r2SCAN run on monoclinic Zr3Co2Ga4 in C2/m finished: plasma frequency = 2.22 eV, rms Fermi velocity = 2.71 ×10⁵ m/s, resistivity times mean free path = 29.5 ×10⁻¹⁶ Ω m², lowest plasma frequency = 1.76 eV, highest plasma frequency = 2.53 eV, resistivity times mean free path along best axis = 23.0 ×10⁻¹⁶ Ω m²
r2SCAN+U+rVV10 run on triclinic KFe2Cl6 in P-1 finished: mean Bader charge (K) = 0.89 e, mean Bader charge (Fe) = 1.50 e, mean Bader charge (Cl) = -0.65 e
r2SCAN run on orthorhombic La2MgAl2 in Cmmm finished: net moment = 0.06 μB/atom
r2SCAN run on orthorhombic Ta5NbMo6 in Immm finished: mean Bader charge (Ta) = 0.55 e, mean Bader charge (Nb) = 0.63 e, mean Bader charge (Mo) = -0.56 e